Simulation summary

Ca3Pt4Al7 (C2/m)
functional: DFT (r2SCAN)
remark: −3.31 eV on another face
OH adsorption energy minus OOH adsorption energy with the r2SCAN meta-GGA functional: -3.685 eV

rhombohedral Ba₂Ca₂Al₁₅ (R3̄m, rhombohedral)
functional: DFT-PBEsol
formation energy from the elements: -0.15 eV per atom

rhombohedral Sc₁₅In₁₆GaO₄₈ (R3, rhombohedral)
functional: r2SCANh
calculated band-gap energy (incl. SOC): 4.64 eV
mass per unit volume: 5.77 g cm⁻³
formation energy with respect to competing phases: 40 meV atom⁻¹

theta-Al2O3 (C2/m), (100) surface
functional: r2SCAN+rVV10
specific surface energy: 1.00 J m-2
experiment: Al2O3 (phase not stated): mean surface energy 0.9 J/m²